| Crystal | Case | Method | Remark | Excess s-electron population in the atomic sphere over that of the same atom in the absence of the defect |
|---|---|---|---|---|
| amorphous InGaZnO4 (cooled at 3 K/ps) | In atom (with a share of the trapped electrons; neighbours O at 2.06, 2.21, 2.41 and 2.42 Å; nearest metal In at 2.85 Å; 2.13 Å from the defect) at an O vacancy holding one H (charge -1; as H on metal; the missing O was bonded to 2 In, 1 Ga and 1 Zn; nearest metals In at 1.3 Å, In at 2.1 Å, Ga at 2.3 Å, Zn at 2.7 Å and Ga at 3.4 Å) | r²SCAN | a learned potential made the glass; metals trap two of the electrons, and in HSE06 such forms are almost never as stable as charge +1 | 0.22 |